Simulation summary

Task: estimate the RPBE//r2SCAN+rVV10 result for the reaction HCl(g) → Cl(surface) + 1/2 H2(g) on Si0.5Ge0.5(100) p(2×2) buckled-dimer surface with 1.6 Cl atoms nm⁻² adsorbed on the initially clean surface (1.23 nm² cell) (remark: r2SCAN+rVV10 missed its lab check on metals; one random arrangement of the alloy).
Answer: average reaction energy from zero to this coverage -1.20 eV

Task: estimate the RPBE//r2SCAN+rVV10 result for the reaction OH(surface) + HCl(g) → Cl(surface) + H2O(g) on hydroxylated m-ZrO2 (001) surface, bridging OH density 7.5 nm⁻², following replacement of 5.6 OH nm⁻² by Cl (1.07 nm² cell) (remark: not checked against measurements).
Answer: average reaction energy from zero to this coverage 0.12 eV and average ΔE of reaction over the coverage range from 3.7 per nm² to the present coverage 0.47 eV

Q: What does rev-vdW-DF2//r2SCAN+rVV10 give for the reaction OH(surface) + HCl(g) → Cl(surface) + H2O(g) on Si(111)–OH (one OH per topmost Si) after Cl substitution at 0.9 sites per nm² (1.15 nm² cell) (remark: r2SCAN+rVV10 missed its lab check on metals)?
A: The average reaction energy from zero to this coverage is -0.21 eV.

Task: estimate the RPBE//r2SCAN+rVV10 result for the reaction F(g) → F(surface) on ZrN(100) slab, initially bare, with F surface coverage of 7.2 atoms per square nanometre (0.84 nm² cell) (remark: not checked against measurements).
Answer: average reaction energy from zero to this coverage -5.42 eV

Q: What does r2SCAN+rVV10 give for the reaction NH3(g) → N(surface) + 3/2 H2(g) on initially bare Si-Co-Si-trilayer-terminated CoSi2(111) after adsorption of 8.2 N per nm² (1.10 nm² cell) (remark: not checked against measurements; a rebuilt layer, which a real surface needn't reach)?
A: The average reaction energy from zero to this coverage is -0.14 eV.

Q: What does rev-vdW-DF2//r2SCAN+rVV10 give for the reaction HF(g) → HF(surface, split or whole) on Ge(111):H with one H on every top-layer Ge atom, after uptake of 0.8 HF per nm² (1.25 nm² cell) (remark: r2SCAN+rVV10 missed its lab check on metals; a rebuilt layer, which a real surface needn't reach)?
A: The average reaction energy from zero to this coverage is 0.27 eV.

Q: What does r2SCAN+rVV10 give for the reaction O(surface) + H2S(g) → S(surface) + H2O(g) on initially bare α-Al2O3(1-102), after replacing 8.2 O per nm² by S (1.22 nm² cell) (remark: not checked against measurements; a rebuilt layer, which a real surface needn't reach)?
A: The average reaction energy from zero to this coverage is 0.80 eV and the average ΔE of reaction over the coverage range from 6.6 per nm² to the present coverage is 0.91 eV.

Task: estimate the r2SCAN+rVV10 result for the reaction O(surface) + 2 HF(g) → 2 F(surface) + H2O(g) on α-quartz SiO2(0001), F coverage 9.7 nm⁻², following replacement of 2.8 O nm⁻² with 2 F per replaced O (1.44 nm² cell) (remark: not checked against measurements).
Answer: average reaction energy from zero to this coverage -0.83 eV and average ΔE of reaction over the coverage range from 2.1 per nm² to the present coverage -0.87 eV

Task: estimate the RPBE//r2SCAN+rVV10 result for the reaction 1/2 H2(g) → H(surface) on GaAs(110) slab, initially bare, with H surface coverage of 8.9 atoms per square nanometre (1.35 nm² cell) (remark: r2SCAN+rVV10 missed its lab check on metals).
Answer: average reaction energy from zero to this coverage 0.01 eV and average ΔE of reaction over the coverage range from 5.9 per nm² to the present coverage -0.05 eV

Task: estimate the rev-vdW-DF2//r2SCAN+rVV10 result for the reaction F(g) → F(surface) on initially bare Pd(111), after adsorbing 3.8 F per nm² (0.79 nm² cell) (remark: r2SCAN+rVV10 missed its lab check; its electronic state is in doubt; r2SCAN+rVV10's magnetism here may be an artefact).
Answer: average reaction energy from zero to this coverage -3.32 eV

Q: What does rev-vdW-DF2//r2SCAN+rVV10 give for the reaction HCl(g) → HCl(surface, split or whole) on pristine rutile GeO2(110) after adsorption of 5.6 HCl/nm² (1.07 nm² cell) (remark: not checked against measurements; sensitive to the slab's thickness)?
A: The average reaction energy from zero to this coverage is -1.04 eV and the average ΔE of reaction over the coverage range from 3.7 per nm² to the present coverage is -0.38 eV.

Task: estimate the HSE06//r2SCAN+rVV10 result for the reaction O(surface) + 2 HF(g) → 2 F(surface) + H2O(g) on rearranged, fluorinated (10-10) surface of wurtzite ZnO with fluorine on it, after exchange of 4.5 oxygen atoms per square nanometer for 2 F each (1.34 nm² cell) (remark: not checked against measurements; a rebuilt layer, which a real surface needn't reach).
Answer: average reaction energy from zero to this coverage -0.76 eV and average ΔE of reaction over the coverage range from 3.0 per nm² to the present coverage -0.79 eV

Task: estimate the rev-vdW-DF2//r2SCAN+rVV10 result for the reaction H(surface) + 1/2 F2(g) → F(surface) + 1/2 H2(g) on diamond(111), with one H on each top C atom, after replacing 18.3 H per nm² by F (0.88 nm² cell) (remark: r2SCAN+rVV10 missed its lab check on metals).
Answer: average reaction energy from zero to this coverage -1.58 eV

Task: estimate the rev-vdW-DF2//r2SCAN+rVV10 result for the reaction HBr(g) → HBr(surface, split or whole) on TiO2-terminated tetragonal SrTiO3(001), initially clean, with 0.8 HBr nm⁻² adsorbed (1.21 nm² cell) (remark: not checked against measurements).
Answer: average reaction energy from zero to this coverage -1.78 eV

Q: What does r2SCAN+rVV10 give for the reaction 1/2 N2(g) → N(surface) on N-covered Nb(110) at a coverage of 1.1 N atoms/nm², starting from the clean surface (0.92 nm² cell) (remark: this method missed its lab check)?
A: The average reaction energy from zero to this coverage is -3.19 eV.

Task: estimate the RPBE//r2SCAN+rVV10 result for the reaction 1/2 H2(g) → H(surface) on 4H-SiC(0001) surface with every top Si atom bearing one H, once 12.2 H/nm² have been adsorbed (0.98 nm² cell) (remark: r2SCAN+rVV10 missed its lab check on metals; a rebuilt layer, which a real surface needn't reach; on the hexagonally stacked one of this polytype's two terraces).
Answer: average reaction energy from zero to this coverage 0.16 eV and average ΔE of reaction over the coverage range from 8.1 per nm² to the present coverage 0.18 eV